DFT results

We ran HSE06 ΔSCF on an O atom (bonded to 1 Si at 1.60 Å and 1 Ga at 1.84 Å with an angle of 130°; 5.0 Å from the defect's centre; 0.9 Å into the amorphous SiO2 from the interface) at an N vacancy (charge +1; 3.4 Å into the GaN from the interface) in a stack of (1$\bar{1}$00) GaN capped with SiO$_{2}$ (remark: atoms' shifts narrowly missed their lab check; one small model of the interface) and found that its O 1s BE shift (reference: mean peak position inside the amorphous SiO$_{2}$, defect absent) is -0.65 eV.
We ran r2SCAN ΔSCF on HSE06 geometries on an O atom (bonded to 2 Si at 1.63 to 1.64 Å with an angle of 166°; 2.8 Å from the defect's centre; 2.8 Å into the amorphous SiO2 from the Si/SiO2 interface at the channel's upper face) at interstitial H (charge 0; spin moment 1 μB; 1.3 Å into the amorphous SiO2 from the Si/SiO2 interface at the channel's upper face) in a stack of ZrO2/SiO2 on Si(001) (remark: atoms' shifts narrowly missed their lab check; one small model of the interface; the mean of any spin-split line) and found that its O 1s binding energy shift with respect to the average peak position within the amorphous SiO$_{2}$ on top of the channel without the defect is -0.03 eV.
When an O atom (bonded to 2 Hf at 1.96 Å with an angle of 138°; 3.0 Å from the defect's centre; 1.7 Å into the amorphous HfO2 from the interface) at an O dangling bond (backed by one Hf) with F in place of the O (charge 0; 1.5 Å into the amorphous HfO2 from the interface) in a stack of amorphous HfO2 on monolayer WS2 is calculated with HSE06 ΔSCF on HSE06+D3(BJ) geometries (remark: atoms' shifts narrowly missed their lab check; one small model of the interface), the O 1s BE shift (reference: mean peak position inside the amorphous HfO$_{2}$, defect absent) is -0.71 eV.
When an O atom (bonded to 2 Si at 1.66 Å with an angle of 175°; 1.5 Å from the defect's centre; 2.6 Å into the amorphous Si4O5N2 from the interface) at an O vacancy with added F (charge -1; 2.1 Å into the amorphous Si4O5N2 from the interface) in a stack of Si$_{4}$O$_{5}$N$_{2}$ film on the Si(001) substrate is calculated with r2SCAN ΔSCF on HSE06 geometries (remark: atoms' shifts narrowly missed their lab check; one small model of the interface), the O 1s BE shift (reference: mean peak position inside the amorphous Si$_{4}$O$_{5}$N$_{2}$, defect absent) is -0.27 eV.